Calculated properties

the sodium copper selenide NaCu<sub>4</sub>Se<sub>4</sub> (#194) was studied in r²SCAN, where its ρ equals 5.58 g/cm³, its E<sub>coh</sub> equals 3.36 eV per atom and its N(E<sub>F</sub>) equals 0.27 per eV per atom.